Computed values

At the HSE06-D3(BJ)//r2SCAN+rVV10 level, a neutral In atom on Al's site in clean (110) face of AlSb (periodic surface cell, 1.61 nm²) (remark: r2SCAN+rVV10 missed its lab check) shows a surface segregation energy referenced to layer 6, negative if favored of -0.30 eV, a total-energy difference E_2nd layer − E_6th layer of -0.01 eV, an energy change on moving the atom from the sixth layer to the third layer of -0.02 eV and a fourth-layer segregation energy, referenced to the sixth layer, negative if favourable of 0.00 eV.